When LiScCl4 (space group P2/m) is calculated with HSE06+D3 (remark: without LO-TO splitting), the top zone-centre optical mode is 379 cm⁻¹.
We ran PBE0 on chalcopyrite CdGeP2 ((001) biaxial strain, ε = +1%) (remark: without LO-TO splitting) and found that its top zone-centre optical mode is 392 cm⁻¹.
When Y2Ni4SnSi3 (space group Amm2) is calculated with PBEsol (remark: without LO-TO splitting), the top zone-centre optical mode is 413 cm⁻¹.
When Ti2ZrNi4Sb4 (space group I-42m, #121) (+4.5% shear deformation between [100] and [001]) is calculated with HSE06 (remark: without LO-TO splitting), the top zone-centre optical mode is 279 cm⁻¹.